Computed values

Q: What does TASK give for C substituting for Si close to the interface of SiO2 with the polar 4H-SiC surfaces (1.3 Å from the Si-face 4H-SiC (0001) interface (interface 1) into the amorphous SiO2, bonded to 4 O) (remark: one site in one model; shallow levels aren't counted)?
A: The energetically favored charge state across the whole 4H-SiC bandgap is 0.00 e.